Within r2SCAN+rVV10, tricarbonyl(1,3-cyclohexadiene)ruthenium adsorbed on bare Mo(110) surface (1.12 nm² cell) is found to have a shortest distance from the molecule's Ru to the surface's Mo of 2.74 Å.